Calculated properties

crystal; space group; case; theory; remark; result
ZrTi6N7; I4/mmm; -; DFT-HSE06; -; ΔH_f -1.8 eV/atom
SrZrPI; R3m; -; optB88-vdW; doubtful: the average over energy may be far from the value at the Fermi level itself, and can even change the other way; density of states within about 0.4 eV of the Fermi energy 0.596 states/eV per atom
BSe; -; V_{Se}^{×} center in a sheet, 36 atoms/cell; TM; -; ionization energy 4.5 eV
(100) Nb2CN surface; Imm2; film thickness 4.5 Å; DFT-r2SCAN; -; surface energy per unit area 2.9 J m⁻²
Co5Cu7; Cmmm; -; DFT-r2SCAN; -; magnetization M 0.8 μ_B/atom
ordered Cd0.8Zn0.2S; R3m; -; PET-OMat-S+D3(BJ) (machine-learned potential); -; cell volume per atom 24 Å^3/atom
Hf3TaS2Te3Se3; Pm; -; HSE06+D3(BJ); -; "density of states within about 0.4 eV of the Fermi energy 0.273 states/eV per atom; enthalpy of mixing ΔH_mix from the P2/m end members Hf3TaS2Se6 and Hf3TaS2Te6 12.11 meV per atom"
In4Ga3Sb7; I-4m2; V_{In}^{×} center (site 2 of 2), 28-atom simulation cell, with respect to the elemental phases; DFT (LDA); doubtful: it includes the strain energy of another functional's geometry; defect formation enthalpy ΔH_f 2.6 eV
(110) ordered AlP0.5As0.5 surface; I-42d; film thickness 5.9 Å; HISS; doubtful: it includes the strain energy of another functional's geometry; surface energy per unit area 1.0 J m⁻²
cubic BAs; -; -; DFT-HSE06; -; median energy of optical excitations 6.738 eV
ordered W0.5Mo0.5S1.5Se0.5; Cm; 2D sheet, 1 monolayer; r2SCAN+D3(BJ)-ATM; doubtful; ionization energy 6.1 eV
Li2MnTeO6; C2; -; DFT-PBEsol; -; max. atomic spin moment m_s 2.477 Bohr magnetons